DFT results

| compound | space group | functional | C33 [GPa] | C44 [GPa] | Voigt-Reuss-Hill Poisson ratio ν_VRH | polycrystalline longitudinal sound velocity [km s⁻¹] | transverse acoustic velocity v_T in polycrystalline form [km s⁻¹] | Debye temperature Θ_D from the average sound velocity [K] |
|---|---|---|---|---|---|---|---|---|
| CsHBr2 | I4/mcm | WC | 16.95 | 5.26 | 0.304 | 2.297 | 1.218 | 126.1 |